With HSE06 on r2SCAN geometries, we obtain for an O atom (neighbours Ga at 1.87 Å (which has 5 O), Ga at 1.90 Å (5 O), Ga at 2.09 Å (4 O), Ga at 2.11 Å (5 O); 2.28 Å from the defect) at an O vacancy holding one H (charge 0; as H on metal; the missing O was bonded to 3 Ga; nearest metals Ga at 1.6 Å, Ga at 1.8 Å, Ga at 2.3 Å, Ga at 3.3 Å and Ga at 3.7 Å) in amorphous Ga2O3 (remark: not checked against measurements; a learned potential made the glass; this form is never the stable one in HSE06) a ¹⁷O isotropic hyperfine coupling constant of -121 MHz, an oxygen-17 principal hyperfine parameter A of smallest magnitude of -109 MHz, a ¹⁷O hyperfine coupling A_yy (intermediate-magnitude principal value) of -110 MHz and a ¹⁷O hyperfine tensor eigenvalue of greatest magnitude of -145 MHz.